* surface reaction HCOOH* → CHOH* + O* on the (211) face of rhodium at an initial methylcyclopentadienyl (MeCp) coverage of 1.7 nm⁻², in-plane cell area 1.78 nm²: rev-vdW-DF2 (remark: the layer has a lower arrangement that the search missed) oxygen-carbon distance in the activated complex (bond being broken) 2.04 Å, imaginary frequency of the transition state (magnitude, rigid slab) 326 cm-1, net Bader charge of the adsorbate at the transition state -0.61 e, ZPE difference between transition state and initial state -0.04 eV
* zinc-blende GaAs, Cᵢ, neutral charge state, spin moment 2 μB, defect density 1×10²⁰ cm⁻³: HSE06 (partly with r2SCAN force constants) + T-matrix and Boltzmann transport (remark: the same calculation in r2SCAN missed its lab check; leaves out scattering by the defect's spin or reorientation; from a small supercell, whose images affect the defect strongly; rough, as an atom is too loosely held to be harmonic) average phonon-defect scattering rate at 0.5 THz 0.19 ns⁻¹, average phonon-defect scattering rate at 1 THz 0.68 ns⁻¹, average phonon-defect scattering rate at 1.5 THz 11 ns⁻¹, average phonon-defect scattering rate at 2 THz 52 ns⁻¹, average phonon-defect scattering rate at 3 THz 49 ns⁻¹, average phonon-defect scattering rate at 4 THz 5.0 ns⁻¹
* α-cristobalite SiO2(101) with 4.9 single silanols per nm², Al atom (bonded to 3 O, and to O of the surface) of intact adsorbed Al(OEt)3, coverage 0.61 per nm²: r2SCAN on r2SCAN+rVV10 geometries ground-state QTAIM charge of Al 2.48 e, Bader atomic charge q(Al) in the core-hole final state, hole charge counted 2.95 e, adsorbate's uptake of Bader electrons in response to core ionisation (overstates the charge transfer) 0.13
* hexagonal La₂O₃ (P3̄m1, #164), vanadium replacing lanthanum, total magnetic moment 3 μB for q = -1 and 4 μB for q = -2, metastable configuration at q = -2: DFT-HSE06 generalized coordinate change ΔQ, charge states -1/-2 3.13 amu^½ Å, maximum ionic displacement between the -1 and -2 charge states 0.12 Å
* Zn substituting for Ni in amorphous Ni₅₀Zr₅₀, average over sites: RPBE on r2SCAN geometries (remark: not checked against measurements; a learned potential made the glass; only 1 site gave a value; sites were chosen for an easy hop of the host's atom) binding energy with an adjacent nickel vacancy, positive when binding is favorable -0.03 eV, migration barrier into a neighboring Ni vacancy 0.49 eV
* HfC (Fm3̄m, #225), Ag(C): RPBE on r2SCAN geometries (remark: not checked against measurements) heat of solution of silver (references: bulk Ag, diamond-phase carbon) 5.03 eV
* gas-phase ligand-exchange intermediate for IrF₆ + Al(N(CH₃)₂)3 → Ir(N(CH₃)₂)F₅ + Al(N(CH₃)₂)2F, quartet, whose only reacting bonds are the old Al-N and the new Al-F: r2SCAN-D4//ωB97X-D3(BJ) (remark: not checked against measurements; spin-contaminated; strong spin-orbit coupling is left out) H(298 K) − ΣH(free reactants, 298 K) -360.1 kJ/mol
* β-Ga₂O₃ (C2/m, #12), Cl(O)–Be(Ga) pair, charge +2, at a 4-fold site of Ga and a 3-fold site of O, C1 symmetry, atom: the defect's Be, with 3 O and 1 Cl as neighbours: DFT-r2SCAN (remark: the ground state's spin is unsure) largest eigenvalue of the on-site force-constant matrix (all other atoms held fixed) 20.1 eV/Å², on-site force constant along the intermediate principal axis (all other atoms fixed) 17.3 eV/Å², lowest eigenvalue of the single-atom Hessian (all other atoms frozen) 6.74 eV/Å²
* a single Pd adatom on monolayer 1T-PtSe2, unreacted with the surface: r2SCAN+rVV10 (remark: this method missed its lab check) E_bind vs. free atom (> 0 if bound) 2.71 eV
* amorphous In-Ga oxide (In:Ga = 2:1), In atom (bonded to 5 O; 3.91 Å from the defect) at an O vacancy with one H 4.4 Å away (charge +1; as H on metal; the missing O was bonded to 1 In and 2 Ga; the metals nearest to the vacant site are Ga at 2.1 Å, Ga at 2.5 Å, In at 2.7 Å, In at 3.1 Å and Ga at 3.2 Å): DFT-r2SCAN (remark: such values missed their lab check, which had only other elements; a learned potential made the glass) indium-115 quadrupolar coupling C_Q 213 MHz, ηQ 0.77
* amorphous Ru₃₀Ta₄₅N₂₅ (a-Ru₃₀Ta₄₅N₂₅), melt-quench model: LDA on PBEsol geometries (remark: a learned potential made the glass) D(EF) 0.57 states/(eV atom)
* Cl solute at the (101̄3)[12̄10] STGB in hcp Ru, replacing Ru, 1.5 solute atoms per nm²: DFT-r2SCAN shortest Cl-Ru contact 2.35 Å, net Bader charge of the Cl solute atom -0.53 e, grain boundary expansion relative to the clean boundary, measured along the boundary normal 0.01 Å